{"formula": "SiCl₄(ads) → SiCl₃(ads) + Cl(ads) over O-precovered (12.3 per nm²) Ru/Si-terminated RuSi(110) of the CsCl type", "case": "supercell area of 0.97 nm²", "xc": "harmonic transition-state theory on r2SCAN+rVV10//rev-vdW-DF2", "remark": "the same calculation in rev-vdW-DF2 missed its lab check on clean surfaces' barriers; the layer has a lower arrangement that the search missed; the surface itself rearranges; counts from the reactant's rearranged layer; the search may have missed a lower arrangement of the layer; may include a further rebuilding of the surface; only an estimate, as no saddle converged; may be too fast, as any rise to the separated fragments isn't counted; DFT didn't follow the whole path", "decadic logarithm of the reactive sticking coefficient at 300 °C in the absence of blocking by the layer": -17.8}
{"formula": "reaction MoCp(CO)2(NO)* → MoCp(CO)2* + NO* on Mo(321) precovered with 10.8 H per nm²", "case": "supercell area of 1.67 nm²", "xc": "harmonic transition-state theory on r2SCAN+rVV10//rev-vdW-DF2", "remark": "the same calculation in rev-vdW-DF2 missed its lab check on clean surfaces' barriers; a lower path, on which other bonds change too, may exist; may be too fast, as any rise to the separated fragments isn't counted", "decadic logarithm of the reactive sticking coefficient at 300 °C in the absence of blocking by the layer": 0.0}
{"formula": "reaction Ru(C2H5)Cp(CO)2* → RuCp(CO)2* + C2H5* on Ru(0001) precovered with 5.0 C2H5 per nm²", "case": "supercell area of 1.59 nm²", "xc": "harmonic transition-state theory on RPBE//rev-vdW-DF2", "remark": "the layer rearranges into a higher form than its reference, and a lower one may exist; the search may have missed a lower arrangement of the layer; any barrier to entering the layer is left out; may be too fast, as any rise to the separated fragments isn't counted", "decadic logarithm of the reactive sticking coefficient at 300 °C in the absence of blocking by the layer": -35.7}
{"formula": "reaction N2H4* → 2 NH2* on Ir(211) precovered with 1.6 hfac per nm²", "case": "1.82 nm² cell, hfac: hexafluoroacetylacetonate", "xc": "harmonic transition-state theory on r2SCAN+rVV10//rev-vdW-DF2", "remark": "the same calculation in rev-vdW-DF2 missed its lab check on clean surfaces' barriers; any barrier to entering the layer is left out", "decadic logarithm of the reactive sticking coefficient at 300 °C in the absence of blocking by the layer": 0.0}
{"formula": "SiH₂I₂* → SiHI₂* + H* step on a CoSi(100) slab with Co/Si termination and 3.2 Me-amd per nm² already adsorbed", "case": "1.56 nm² cell, Me-amd: N,N'-dimethylacetamidinate", "xc": "harmonic transition-state theory on r2SCAN+rVV10//rev-vdW-DF2", "remark": "the same calculation in rev-vdW-DF2 missed its lab check on clean surfaces' barriers; the layer has a lower arrangement that the search missed; the barrier may be too low, as DFT didn't follow the whole path; any barrier to entering the layer is left out; the slab's lower magnetic state isn't used", "decadic logarithm of the reactive sticking coefficient at 300 °C in the absence of blocking by the layer": -1.7}
{"formula": "the reaction Mo(N(CH3)2)4* → Mo(N(CH3)2)3* + N(CH3)2* on Si-terminated tetragonal MoSi2(112) precovered with 4.8 H per nm²", "case": "1.65 nm² cell", "xc": "harmonic transition-state theory on RPBE//rev-vdW-DF2", "remark": "the saddle has no imaginary mode on a rigid slab; the surface itself rearranges; any barrier to entering the layer is left out; may be too fast, as any rise to the separated fragments isn't counted", "decadic logarithm of the reactive sticking coefficient at 300 °C in the absence of blocking by the layer": -13.4}
{"formula": "the reaction Cu(P(CH3)3)(Cp)* → Cu(cyclo[CCHCHCHCH])(P(CH3)3)* + H* on Al-terminated θ-CuAl2(001) precovered with 3.3 (Cp) per nm²", "case": "1.83 nm² cell", "xc": "harmonic transition-state theory on r2SCAN+rVV10//rev-vdW-DF2", "remark": "the same calculation in rev-vdW-DF2 missed its lab check on clean surfaces' barriers; the surface itself rearranges; the layer rearranges into a higher form than its reference, and a lower one may exist; the search may have missed a lower arrangement of the layer; any barrier to entering the layer is left out; may be too fast, as any rise to the separated fragments isn't counted", "decadic logarithm of the reactive sticking coefficient at 300 °C in the absence of blocking by the layer": -7.8}
{"formula": "dissociation of AlH(CH₃)₂* into AlH(CH₃)* and CH₃* on the Al-terminated RuAl(100) slab precovered by CO at 11.2 per nm²", "case": "supercell area of 1.07 nm²", "xc": "harmonic transition-state theory on RPBE//rev-vdW-DF2", "remark": "the layer rearranges into a higher form than its reference, and a lower one may exist; the barrier may be too low, as DFT didn't follow the whole path", "decadic logarithm of the reactive sticking coefficient at 300 °C in the absence of blocking by the layer": -35.7}
{"formula": "the reaction CO* → C* + O* on Al/Co-terminated CoAl(110) precovered with 6.6 CO per nm²", "case": "0.91 nm² cell", "xc": "harmonic transition-state theory on optB88-vdW//rev-vdW-DF2", "remark": "the same calculation in rev-vdW-DF2 missed its lab check on clean surfaces' barriers; the layer rearranges into a higher form than its reference, and a lower one may exist; any barrier to entering the layer is left out", "decadic logarithm of the reactive sticking coefficient at 300 °C in the absence of blocking by the layer": -5.3}
{"formula": "dissociation of Rh(acac)3* into Rh(acac)2* and acac* on Rh(211) with 11.2 preadsorbed B atoms per nm²", "case": "1.78 nm² cell, acac: acetylacetonate", "xc": "harmonic transition-state theory on rev-vdW-DF2", "remark": "this method missed its lab check on clean surfaces' barriers; DFT didn't follow the whole path; may be too fast, as any rise to the separated fragments isn't counted", "log10 of the reactive uptake coefficient per gas-surface collision at T = 300 °C": 0.0}
{"formula": "the reaction Ni(EtCp)2* → Ni(cyclo[C(CHCH3)CHCHCHCH])(EtCp)* + H* on Ni/Si-terminated NiSi(111) precovered with 5.2 Cl per nm²", "case": "1.54 nm² cell", "xc": "harmonic transition-state theory on rev-vdW-DF2", "remark": "this method missed its lab check on clean surfaces' barriers; the layer rearranges into a higher form than its reference, and a lower one may exist; the search may have missed a lower arrangement of the layer; any barrier to entering the layer is left out; may be too fast, as any rise to the separated fragments isn't counted", "decadic logarithm of the reactive sticking coefficient at 300 °C in the absence of blocking by the layer": -1.7}
{"formula": "decomposition of Ti(C₆H₆)₂* to Ti(C₆H₆)* + C₆H₆* on C54-structured TiSi₂(111) with Si termination and a precoverage of 13.2 H/nm²", "case": "supercell area of 1.82 nm²", "xc": "harmonic transition-state theory on optB88-vdW//rev-vdW-DF2", "remark": "the same calculation in rev-vdW-DF2 missed its lab check on clean surfaces' barriers; the layer has a lower arrangement that the search missed; the surface itself rearranges; counts from the reactant's rearranged layer; the search may have missed a lower arrangement of the layer; may include a further rebuilding of the surface; any barrier to entering the layer is left out; DFT didn't follow the whole path; the saddle is mainly another motion than the bond's breaking; may be too fast, as any rise to the separated fragments isn't counted", "decadic logarithm of the reactive sticking coefficient at 300 °C in the absence of blocking by the layer": -3.0}
{"formula": "reaction Si2H6* → 2 SiH3* on Si-terminated IrSi(011) (axes b < a < c) precovered with 5.1 F per nm²", "case": "supercell area of 1.57 nm²", "xc": "harmonic transition-state theory on optB88-vdW//rev-vdW-DF2", "remark": "the same calculation in rev-vdW-DF2 missed its lab check on clean surfaces' barriers; any barrier to entering the layer is left out; only an estimate, as no saddle converged; further bonds break past the saddle", "decadic logarithm of the reactive sticking coefficient at 300 °C in the absence of blocking by the layer": -2.8}
{"formula": "reaction MoI₄* → MoI₃* + I* on Si-terminated Mo₃Si(110) precovered with 7.4 CH₃ per nm²", "case": "supercell area of 1.35 nm²", "xc": "harmonic transition-state theory on RPBE//rev-vdW-DF2", "remark": "the layer has a lower arrangement that the search missed; the layer rearranges into a higher form than its reference, and a lower one may exist; any barrier to entering the layer is left out; only an estimate, as no saddle converged; may be too fast, as any rise to the separated fragments isn't counted", "decadic logarithm of the reactive sticking coefficient at 300 °C in the absence of blocking by the layer": -23.7}
{"formula": "dissociation of SiH₃N(CH₃)₂* into N(CH₃)₂* and SiH₃* on the Si-terminated TaSi₂(101̄2) slab precovered by CH₃O at 7.9 per nm²", "case": "supercell area of 1.53 nm²", "xc": "harmonic transition-state theory on r2SCAN+rVV10//rev-vdW-DF2", "remark": "the same calculation in rev-vdW-DF2 missed its lab check on clean surfaces' barriers; the layer has a lower arrangement that the search missed; the surface itself rearranges; counts from the reactant's rearranged layer; the top may be too high, as its layer is in a higher form than the reactant's; the search may have missed a lower arrangement of the layer; may include a further rebuilding of the surface; only an estimate, as no saddle converged; may be too fast, as any rise to the separated fragments isn't counted", "decadic logarithm of the reactive sticking coefficient at 300 °C in the absence of blocking by the layer": -13.6}
{"formula": "NiCl₂* → NiCl* + Cl* on Al/Ni-terminated NiAl(110) with 3.2 preadsorbed CH₃CH(CH₂)CH₃ per nm²", "case": "supercell area of 0.94 nm²", "xc": "harmonic transition-state theory on rev-vdW-DF2", "remark": "this method missed its lab check on clean surfaces' barriers; any barrier to entering the layer is left out", "decadic logarithm of the reactive sticking coefficient at 300 °C in the absence of blocking by the layer": 0.0}